Computed values

Within PET-OMat-S (machine-learned potential), orthorhombic Ag2AuCu5 (space group Amm2, No. 38) is found to have a lowest optical phonon frequency at Γ (imaginary shown as negative) of 60.52 cm^-1. ZrNb2WC4 (space group R3m) was studied in DFT (PBEsol), where its lowest optical phonon frequency at Γ (imaginary shown as negative) equals 87.38 cm^-1. tetragonal LiNi2Al (space group P4/mmm, No. 123) was studied in DFT (PBEsol), where its lowest optical phonon frequency at Γ (imaginary shown as negative) equals 186.1 cm^-1. tetragonal AgCu (space group P4/mmm, No. 123) was studied in PET-OMAD-S (machine-learned potential), where its lowest optical phonon frequency at Γ (imaginary shown as negative) equals 152.9 cm^-1. NbRuCo (space group P63/mmc) was studied in HSE12, where its lowest optical phonon frequency at Γ (imaginary shown as negative) equals 123.1 cm^-1. Within MEAM (force field), hexagonal Cr6CoNi (space group P-6m2, No. 187) is found to have a lowest optical phonon frequency at Γ (imaginary shown as negative) of 35.30 cm^-1. orthorhombic Ti2TaNi (space group Ama2, No. 40) was studied in SevenNet-0 (machine-learned potential), where its lowest optical phonon frequency at Γ (imaginary shown as negative) equals 78.16 cm^-1. tetragonal Pt5CdSi (space group P4/mmm, No. 123) was studied in PET-OMat-S (machine-learned potential), where its lowest optical phonon frequency at Γ (imaginary shown as negative) equals 55.02 cm^-1. tetragonal Cd2GeO4 (cadmium orthogermanate) (space group I-42d, No. 122) was studied in MACE-MPA-0 (machine-learned potential), where its lowest optical phonon frequency at Γ (imaginary shown as negative) equals 53.36 cm^-1. W5RuNi2 (space group P-4m2) was studied in PET-OMat-S (machine-learned potential), where its lowest optical phonon frequency at Γ (imaginary shown as negative) equals 80.66 cm^-1. Ca2ZrSnO6 (space group Pmm2) was studied in SevenNet-l3i5 (machine-learned potential), where its lowest optical phonon frequency at Γ (imaginary shown as negative) equals -156.8 cm^-1. Within DFT-LDA, a 2D slab of SnSe (tin(II) selenide) (in-plane strain: +3%, biaxial) is found to have a lowest optical phonon frequency at Γ (imaginary shown as negative) of 47.18 cm^-1.